Simulation summary

Task: estimate the LAK on r2SCAN geometries result for a Ga atom (neighbours O at 1.82, 1.86 and 1.88 Å; nearest metal Ga at 2.67 Å; 2.57 Å from the defect) with the most spin in its sphere at an O vacancy holding one H (charge 0; as H on metal; the missing O was bonded to 2 Ga and 1 Zn; nearest metals Ga at 1.8 Å, Zn at 2.0 Å, Ga at 2.2 Å, Ga at 2.6 Å and Ga at 2.8 Å) in non-crystalline Ga-Zn oxide of metal composition Ga:Zn = 5:1 (remark: not checked against measurements; a learned potential made the glass; it may ionize in a larger cell; the isotropic part lacks core polarization; this form is never the stable one in HSE06).
Answer: isotropic component of the ⁶⁹Ga hyperfine coupling tensor 1791 MHz, gallium-69 principal hyperfine value of least magnitude 1725 MHz, ⁶⁹Ga hyperfine principal value (intermediate in magnitude) 1727 MHz and principal value of A(⁶⁹Ga) with the largest magnitude 1920 MHz

Task: estimate the r2SCAN result for heavily Be-doped ZnO (P6₃mc) at a doping level of 5.9×10²⁰ cm⁻³ (1.39% of Zn replaced) (neutral dopants arranged periodically, fixed undoped r2SCAN cell, without spin-orbit interaction) (remark: the same calculation in HSE06 missed its lab check).
Answer: calculated energy gap change due to doping, between the band edges of host character 0.032 eV

Task: estimate the r2SCAN on HSE06 geometries result for C_O–Si_Al in alpha-alumina (charge +1, spin 1, about C1 symmetry, nucleus: O with 4 Al at 1.85 to 1.99 Å, 2.66 Å from the atom with the most spin) (remark: in a test radical the isotropic part was over 25% off the all-electron value).
Answer: a_iso(¹⁷O) -9.96 MHz and A_dip(¹⁷O) (A∥ = A_iso + 2A_dip) -4.59 MHz

Q: What does r2SCAN on HSE06 geometries give for Sc_Hf–Va_O in monoclinic hafnium oxide (charge +2, spin 1/2, on the O site with 3 Hf at a mean 2.08 Å, about C1 symmetry, nucleus: Sc with 6 O at 2.04 to 2.17 Å, part of the defect, 2.17 Å from the atom with the most spin) (remark: not checked against measurements)?
A: The CQ(⁴⁵Sc) is -31.5 MHz.

Task: estimate the PBEsol on HSE06 geometries result for a N_O center in zirconium silicate [I4₁/amd, No. 141] (charge +3, spin 1, about C1 symmetry, nucleus: O with 1 Si at 1.63 Å and 2 Zr at 2.12 to 2.27 Å, 2.91 Å from the atom with the most spin) (remark: this charge is never the stable one; a lower, rearranged state exists).
Answer: a_iso(¹⁷O) -1.62 MHz, A_dip(¹⁷O) (A∥ = A_iso + 2A_dip) -1.26 MHz, oxygen-17 quadrupole coupling constant (QCC) -2.48 MHz and atomic spin population (Voronoi partitioning) 0.013 electrons

Q: What does HISS give for near-interface C_O plus H in an a-HfO₂/a-InGaZnO₄ stack (within non-crystalline InGaZnO₄, 3.1 Å from interface no. 1) (remark: one site in one model; one charge is only metastable; the passivant doesn't stay bonded at the defect; includes a wider rearrangement of the stack; an unsure charge correction; its depth differs with its charge; the same calculation in HSE06 missed its lab check)?
A: The E(+7/+6) − EV, with EV of amorphous InGaZnO₄ is 7.08 eV.

Task: estimate the ωB97X-D3(BJ) result for the gas-phase ligand-exchange TS for GeH₃CH₂CH₃ + Zn(C₂H₅)₂ → GeH₂(CH₂CH₃)₂ + ZnH(C₂H₅) (on the singlet potential energy surface).
Answer: Ge-H distance (breaking bond) 1.89 angstrom, Mayer bond order for the Ge-H bond being cleaved 0.28, Zn-C distance (breaking bond) 2.13 angstrom, Mayer bond order for the Zn-C bond being cleaved 0.56, forming Ge–C bond length 2.42 angstrom and MBO of the forming Ge–C bond 0.43

Task: estimate the CCSD(T)//ωB97X-D3(BJ) (ωB97X-V for some structures) result for the gas-phase ligand exchange Ni(CH2CHCH2)2 + SiH3N(CH3)2 → Ni(CH2CHCH2)(N(CH3)2) + SiH3CH2CHCH2 (remark: not checked against measurements; a large T1 diagnostic).
Answer: enthalpy of reaction at 298 K 101.6 kJ mol⁻¹

Task: estimate the ωB97X-D3(BJ) result for the protolytic elimination of HF from TiH₂F₂ + H₂ to form TiH₃F in the gas phase.
Answer: length of the reacting Ti–F bond in the first reactant 1.74 angstrom, MBO of the reacting Ti–F bond in reactant 1 0.98, Hirshfeld charge q_Ti in reactant 1 0.68 e, length of the H-H bond of the second reactant that undergoes reaction 0.76 angstrom and MBO of the reacting H–H bond in reactant 2 1.00

Q: What does harmonic transition-state theory on rev-vdW-DF2 give for the Si₃H₈* → SiH₃SiH₂SiH₂* + H* reaction on dmap-precovered (1.9 dmap/nm²) NiSi(111) with Ni/Si termination (1.54 nm² cell, dmap: 1-dimethylamino-2-propoxide) (remark: this method missed its lab check on clean surfaces' barriers; the layer rearranges into a lower form than its reference; the layer has a lower arrangement that the search missed; getting through the layer probably has a higher barrier; no saddle, as the path falls straight to the products)?
A: The log10(k_rev/s⁻¹) at 300 °C, per site at unit coverages is 1.6.

Q: What does RPBE ΔSCF on r2SCAN+rVV10 geometries give for a Cl atom (bonded to W, and to Si of the surface; one of 2 alike) of intact adsorbed WOCl4 on CoSi₂(111) (bare, Si-Co-Si termination) (adsorbed at an areal density of 0.91/nm²) (remark: its lab check passed, but had no case like this; partly dissociated, with a bond stretched by over 18%; at best metastable, as a reacted form is lower)?
A: The Cl 2p3/2 binding energy (referenced to the Fermi level, calibrated to one measured line) is 198.74 eV.

Task: estimate the r2SCAN on r2SCAN+rVV10 geometries result for a slab model of the tetragonal Hf₀.₅Zr₀.₅O₂ (101) surface (P42/nmc, free-standing, 6 cation layers) (indexed on a 3.6 × 3.6 × 5.2 Å cell, Hf and Zr in alternate planes, bare, doped with 1 Y for Hf and 1 interstitial H per 45 Å² cell, dopants in the outermost cation layer) (remark: the same calculation in r2SCAN+rVV10 missed its lab check; the doped film is only metastable with the dopants in the middle).
Answer: Y segregation energy relative to the slab centre (negative if favourable) -2.196 eV per Y

Task: estimate the r2SCAN result for Ti2AlN [P63/mmc] (MAX-phase structure, in shear on (0001) along [2-1-10], other stresses relaxed).
Answer: deformation energy (1.4% strain in shear) 1.1 meV/atom, deformation energy (3.5% strain in shear) 6.9 meV/atom, deformation energy (7% strain in shear) 26.8 meV/atom, deformation energy (10.5% strain in shear) 57.8 meV/atom, deformation energy (12.2% strain in shear) 76.4 meV/atom and deformation energy (14% strain in shear) 96.3 meV/atom

Task: estimate the r2SCAN + T-matrix result for a Bi_Ge center in zinc-blende GeSi (ordered model, q = +1) (remark: not checked against measurements; the real, disordered material conducts heat much less well).
Answer: frequency of the lowest phonon-scattering resonance, sharp or broad, determined from scattering phase shifts 2.0 THz

Q: What does rev-vdW-DF2 give for one H dopant at a first-layer Ru lattice site of the Ru(10-10) slab (H off-centre in the vacancy, vacancy formation energy included) (remark: metastable, as the impurity lies lower away from the site)?
A: The height of H relative to the top atomic plane of the clean surface is 0.64 angstrom, the displacement Δr of H from its nominal lattice site is 1.73 angstrom, the shortest d(H–Ru) is 1.80 angstrom, the Bader charge on H is -0.22 e and the maximum displacement of the host atoms is 0.07 angstrom.

Task: estimate the PBEsol result for randomly placed Nb atoms on Al sites in Nb3Al [Pm-3n] (6.2 per 100 lattice sites, or 25% of the Al sites).
Answer: g(EF), electronic density of states per atom at the Fermi level 1.1 states/(eV atom)

Task: estimate the r2SCAN + one-dimensional multiphonon theory with HSE06 coupling result for Hf_Si–Fᵢ in alpha-quartz silica (M_tot = 1 μ_B at q = 0, M_tot = 0 μ_B at q = -1, metastable state at q = -1) (remark: from an extrapolated curve; other routes probably dominate; near or past the s-wave limit, so it only shows fast capture; such values missed their lab check badly, and real capture can be far faster).
Answer: σp (direct multiphonon, 300 K, q = -1) 1.2e-12 cm²

Task: estimate the HSE06 ΔSCF on r2SCAN geometries result for Ca_La–F_O in rhombohedral lanthanum aluminate [R-3c, No. 167] (charge 0, atom: F with 2 Al at 2.01 to 2.02 Å, 1 Ca at 2.51 Å and 3 La at 2.75 to 3.02 Å, part of the defect) (remark: such values missed their lab check, which had only other elements).
Answer: F 1s core-level binding energy shift relative to substitutional F on the O site in charge state +1 -0.29 eV

Q: What does B3LYP-D4/C-PCM with no outer waters give for [Ba(C₄H₅O₆)(H₂O)₈]+ (solvent: water) (tricapped trigonal prismatic, singlet, ligand bound by 1 carboxyl O, protonated at alcohol O ×2 and carboxyl O; ligand, in any protonation state: L-tartrate)?
A: The O–H bond length of the H with the most positive partial charge is 0.971 angstrom, the vibrational zero-point energy is 763.4 kJ mol⁻¹ and the co-ordination number of the barium centre is 9.

Task: estimate the PBEsol result for Mg_5 on clean β-Si₃N₄(0001) (unreacted with the surface) (remark: the same calculation in r2SCAN+rVV10 missed its lab check; an atom lies within the surface; the surface is metastable, as it has a lower form; the flat form isn't level).
Answer: relative energy of the upright or heaped isomer with respect to the flat-lying isomer 1.33 eV

Task: estimate the HISS result for a silicon dangling bond back-bonded to three silicon atoms near the interface of HfSiO₄ with Si(001) (0.6 Å into the Si from interface 1, the upper (001) face of Si against HfSiO4, total charge +1, reaction: Si-H + H on an anion → bare Si + H2) (remark: one path at one site in one model; the H2 is bound to the site; the same calculation in HSE06 missed its lab check).
Answer: energy of the activated complex (ref. neutral DB alone, H₂(g) and one hole at the Si VB edge) -0.15 eV and energy of the final state with respect to the bare neutral dangling bond, a free H₂ molecule and a hole at the silicon valence band maximum -0.37 eV

Q: What does r2SCAN+rVV10//rev-vdW-DF2 give for CHCHC adsorbate on NiAl(100), Al-terminated (remark: the same calculation in rev-vdW-DF2 missed its lab check)?
A: The E_f (vs. CH₄(g), H₂(g)) is 3.64 eV.

Q: What does optB86b-vdW on r2SCAN geometries give for a Fe_Si center in titanium silicon carbide [P6₃/mmc, No. 194] (remark: not checked against measurements)?
A: The Fe impurity formation energy, referenced to bulk Fe and bulk Si is 1.63 eV.

Q: What does r2SCAN on PBEsol geometries give for Ir₇₂Ta₁₈N₁₀ with an amorphous structure (liquid-quenched) (remark: a learned potential made the glass)?
A: The rough relative contribution of iridium to the PDOS at the Fermi level is 89 %, the rough relative contribution of tantalum to the PDOS at the Fermi level is 10 % and the rough relative contribution of nitrogen to the PDOS at the Fermi level is 2 %.